Simulation summary

[AM05] orthorhombic NiCu3 [Cmmm, #65]: DOS within ~0.2 eV of EF = 0.537 states/eV per atom, Fermi-surface average of vF = 4.702 10⁵ m/s, energy relative to the I4/mmm phase = -3.85 meV atom⁻¹
[PBEsol] orthorhombic Nb2Cu3 [Immm, #71]: DOS within ~0.2 eV of EF = 0.707 states/eV per atom, arithmetic mean of the Voigt and Reuss shear moduli = 38.68 GPa, isotropic Young's modulus in the Voigt–Reuss–Hill (VRH) scheme = 108.3 GPa, Voigt-Reuss-Hill Poisson ratio ν_VRH = 0.400, polycrystalline P-wave velocity = 5.073 km s⁻¹, isotropic aggregate VS = 2.074 km s⁻¹
[LDA] orthorhombic MoZrTa2Si2 [Fmm2, #42]: DOS within ~0.2 eV of EF = 0.628 states/eV per atom
[rVV10] Cu2VTeS3 [Cm], +1.5% biaxial strain in the (001) plane: DOS within ~0.2 eV of EF = 0.586 states/eV per atom, E_strained − E_unstrained = 2.391 meV atom⁻¹, direction-averaged in-plane stress σip (positive for tension) = 1.137 GPa
[AM05+SOC] L12 TiCo3, +1.5% biaxial strain in (001), no Poisson relaxation: DOS within ~0.2 eV of EF = 1.202 states/eV per atom, max. atomic spin moment ms = 1.119 μ_B, magnitude of the largest atomic orbital magnetic moment = 0.062 μ_B
[vdW-DF3-opt2] tetragonal ScZrRuCu [P4mm, #99]: DOS within ~0.2 eV of EF = 0.807 states/eV per atom
[r2SCAN+SOC] CdWN2 [P63mc]: DOS within ~0.2 eV of EF = 0.150 states/eV per atom
[HSE12s+SOC] orthorhombic Ti3WPd2 [Cmmm, #65], at 3 GPa: DOS within ~0.2 eV of EF = 0.725 states/eV per atom
[r2SCAN+SOC] Y3GaN [Pm-3m], -0.8% uniaxial strain along [001]: DOS within ~0.2 eV of EF = 0.364 states/eV per atom, E_strained − E_unstrained = 0.817 meV atom⁻¹, longitudinal stress in uniaxial tension (+) or compression (−) = -1.556 GPa
[HSE12s] tetragonal Pt2NiGa [P4/mmm, #123] (remark: doubtful: the run may have ended in a false, metastable or unconverged electronic or spin state): DOS within ~0.2 eV of EF = 0.225 states/eV per atom, spin polarization ratio near the Fermi energy = -28.37 %, max. atomic spin moment ms = 1.555 μ_B
[PBEsol+SOC] monoclinic ordered Sn0.25Si0.25Ge0.5 [Pm, #6], uniaxially strained by +1% along [010]: DOS within ~0.2 eV of EF = 0.043 states/eV per atom
[PBEsol] trigonal Ti3VC2Ge2 [P3m1, #156]: DOS within ~0.2 eV of EF = 0.561 states/eV per atom, arithmetic mean of the Voigt and Reuss shear moduli = 111.5 GPa, isotropic Young's modulus in the Voigt–Reuss–Hill (VRH) scheme = 276.7 GPa, elastic tensor component C11 = 297.2 GPa, elastic tensor component C12 = 110.1 GPa, elastic tensor component C13 = 117.1 GPa